Computed values

PBEsol at r2SCAN's lattice run on c-BN, defect pair of C on the B site and a B vacancy (C(B)–V(B)), defect charge -1, Cs point symmetry finished: d_min(C–N) at the defect = 1.398 Å
r2SCAN+rVV10 run on pristine monoclinic ZrO2(-111), C atom (in C12H29N3Ta; bonded to N and 3 C) of reacted Ta(NtBu)(NEt2)3 (split into C12H29N3Ta (on O and Zr) and C4H10N (on Zr)), at a coverage of 0.56/nm² (remark: other products may be lower) finished: carbon–nitrogen bond length = 1.46 Å, d_C-C = 1.53 Å, vertical distance above the highest heavy atom of the adsorbate-free surface = 2.4 Å